Compound, System, Functional, Remark, Δ‡G at 25 °C (greatest increase from the reactants or any preceding local minimum) [kJ mol⁻¹], Base-10 logarithm of the per-bond Eyring rate in s⁻¹ at 25 °C and a pre-associated etchant concentration of 1 mol L⁻¹
the aqueous cleavage of the Si-N bond of Si(NH2)3-N(CH3)2 (a cluster model of SiCN) by HF with H3O⁺, "3 further explicit waters, etchant at 1 mol/L, its parts already together, associative path", PBE0-D3(BJ)/SMD//B3LYP-D4, "this method missed its lab check; probably overstates the barrier, as another protonated group would leave first; ωB97M-V's Si-N barriers are far below those from measured etch rates", 44.3, 5.0